Computed values

* NbMoN (space group P4/nmm), (1 0 0) facet, 12.3 Å thick: hybrid DFT (HSE06) density of states within about 0.2 eV of the Fermi energy 0.382 states/eV per atom
* Pb3SnSe3Te (space group P4mm), (110) surface, 9.4 Å film: HISS valence band maximum below the vacuum level 4.4 eV